At the r²SCAN level, an N dangling bond (backed by two Si and one Ga) with Se in place of the N near the interface of Si3N4 on the polar faces of GaN (1.4 Å into the amorphous Si3N4 from interface 1, the Ga face, (0001), of GaN against Si3N4) (remark: one site in one model; not checked against measurements) shows a passivation reaction energy (negative if exothermic) exchanging atoms with trigonal Se and N2 molecules (Fermi level at mid-gap of GaN) of -0.11 eV.